Computed values

| Crystal | System | Theory | Remark | Result |
|---|---|---|---|---|
| hydroxylated α-Al$_2$O$_3$(0001) (15.3 bridging OH/nm²) | band of the C-H stretch of CH bonded to two C and Ru (4 modes per cell) at the reacting site after the step O-H* + Ru(EtCp)2 → O-Ru(EtCp)* + EtCpH, cell area 1.4 nm² | r2SCAN+rVV10 | the product may have lower forms | average bond length for the stretching mode 1.083 Å; Cartesian interatomic force constant along the bond 33.1 eV/Å² |
| Hf0.5Zr0.5O2/SiO2 on Si(001) | Si atom (bonded to 1 O at 1.65 Å and 3 Si at 2.37 to 2.49 Å; 1.3 Å from the defect's centre; 0.4 Å into the Si from the Si/SiO2 interface at the channel's upper face) at an O vacancy (charge 0; 0.1 Å into the amorphous SiO2 from the Si/SiO2 interface at the channel's upper face) in a stack | HSE | one small model of the interface | q_Si (IAO, ground state) 0.56 e |